DFT results

the gas-phase dissociation WCl(OH)⁻ → WCl + OH⁻ / ωB97M-V//ωB97X-D3(BJ) (remark: not checked against measurements) / E$_{diss}$ at 0 K: 4.72 eV
bare wurtzite ZnO(10-10), surface O atom (bonded to 3 Zn, and to Hf of the adsorbate; level with the adsorbate-free surface's top heavy atom; one of 2 alike) beside the adsorbed product of the step HfCl4 → HfCl3* + Cl*, coverage 0.75 per nm² / PBEsol ΔSCF on r2SCAN+rVV10 geometries (remark: its lab check passed, but had no case like this; the product may have lower forms) / O 1s XPS binding energy referred to the vacuum level of the surface before adsorption and calibrated to a single measured peak: 536.11 eV / O 1s core-level shift with respect to the substrate line: 0.50 eV